[r2SCAN with half a core hole] amorphous In-Ga mixed oxide with a molar In-to-Ga ratio of 1:5, O atom (neighbours Ga at 1.88 Å (which has 5 O), Ga at 1.96 Å (5 O), In at 2.19 Å (6 O), In at 2.33 Å (6 O)), quenched sample no. 4, free of defects, convolved with a 1 eV broadening function, energies calibrated on the observed peak of ZnO (remark: not checked against measurements; a learned potential made the glass): O K-edge absorption intensity at the top of peak 1 of 4 (as a cross section) = 1.39 Mb, maximum cross-section σ_max of O K-edge absorption peak 2 of 4 = 0.76 Mb, maximum cross-section of the 3rd of 4 peaks in the O K-edge absorption spectrum = 0.85 Mb, oxygen K-edge X-ray absorption cross section at peak 4 of 4 = 0.87 Mb
[r2SCAN with a full core hole] amorphous In-Zn mixed oxide with a molar In-to-Zn ratio of 5:1, O atom (neighbours In at 2.08 Å (which has 5 O), In at 2.12 Å (5 O), In at 2.15 Å (6 O); 3.88 Å from the defect) at an O vacancy (charge 0; the missing O was bonded to 3 In; nearest metals In at 1.6 Å, In at 1.7 Å, In at 2.0 Å and In at 3.8 Å), 1 eV broadening, energies calibrated against the measured ZnO peak (remark: not checked against measurements; a learned potential made the glass): O K-edge absorption intensity at the top of peak 1 of 4 (as a cross section) = 0.60 Mb, maximum cross-section σ_max of O K-edge absorption peak 2 of 4 = 0.83 Mb, maximum cross-section of the 3rd of 4 peaks in the O K-edge absorption spectrum = 0.76 Mb, oxygen K-edge X-ray absorption cross section at peak 4 of 4 = 0.46 Mb
[LAK with a full core hole on r2SCAN geometries] amorphous Ga-Zn mixed oxide with a molar Ga-to-Zn ratio of 1:1, O atom (neighbours Ga at 1.85 Å (which has 4 O), Ga at 1.88 Å (4 O), Ga at 1.91 Å (4 O)), quenched sample no. 7, free of defects, convolved with a 1 eV broadening function, energies calibrated on the observed peak of ZnO (remark: not checked against measurements; a learned potential made the glass): O K-edge absorption intensity at the top of peak 1 of 3 (as a cross section) = 1.31 Mb, maximum cross-section σ_max of O K-edge absorption peak 2 of 3 = 1.24 Mb, maximum cross-section of the 3rd of 3 peaks in the O K-edge absorption spectrum = 0.35 Mb
[LAK with a full core hole on r2SCAN geometries] amorphous In-Ga mixed oxide with a molar In-to-Ga ratio of 2:1, O atom (neighbours Ga at 1.93 Å (which has 5 O), In at 2.13 Å (5 O), In at 2.14 Å (5 O); 2.8 Å from the defect) at an O vacancy (charge 0; the missing O was bonded to 2 In and 1 Ga; nearest metals Ga at 1.7 Å, In at 1.9 Å, In at 2.4 Å, In at 3.0 Å and Ga at 3.1 Å), 1 eV broadening, energies calibrated against the measured ZnO peak (remark: not checked against measurements; a learned potential made the glass): O K-edge absorption intensity at the top of peak 1 of 4 (as a cross section) = 0.83 Mb, maximum cross-section σ_max of O K-edge absorption peak 2 of 4 = 0.63 Mb, maximum cross-section of the 3rd of 4 peaks in the O K-edge absorption spectrum = 0.72 Mb, oxygen K-edge X-ray absorption cross section at peak 4 of 4 = 0.44 Mb